First-principles data

According to PBEsol, InAlB2N4 (Pm) (-0.75% uniaxial strain along [001]) has a theoretical minimum direct band gap of 2.177 eV.
According to HSE06, BaZn2GeGa (I4mm) has an atomic volume of 22.0 Å^3/atom.
At the r2SCAN+rVV10 level, Ru5Ta (P-62m) shows an atomic volume of 14.1 Å^3/atom.
At the PBEsol level, Ca2AuN (R3m) (remark: without LO-TO splitting) shows a top zone-centre optical mode of 404 cm⁻¹.
According to HSE06, TlVF3 (Pm-3m) has a theoretical energy gap of 2.48 eV.
At the r2SCANh level, RuOsAs4 (P2/m) shows a theoretical minimum direct band gap of 1.537 eV.
According to r2SCAN, ZrCu2P2 (P-3m1) (ε_[0001] = +4.5%, uniaxial) has a theoretical energy gap of 0.00 eV.
According to HSE06, HfZr2Pb3O9 (P3m1) has a ΔHf of -2.55 eV/atom.
According to EAM (force field), Al2NiPt (Fm-3m) has an elastic constant C11 of 82.62 GPa, an elastic constant C12 of 126.1 GPa and an elastic constant C44 of 45.32 GPa.
At the PBEsol level, NiPtMoTi (Pmmm) (remark: without LO-TO splitting) shows a top zone-centre optical mode of 302 cm⁻¹.
According to PET-MAD-S 1.6 (machine-learned potential), Zn3La2Ca (P4/mmm) has a lowest optical phonon frequency at Γ (imaginary shown as negative) of 51.55 cm⁻¹.
At the LDA level, ZnNiMg2 (Fm-3m) (remark: without LO-TO splitting) shows a top zone-centre optical mode of 297 cm⁻¹.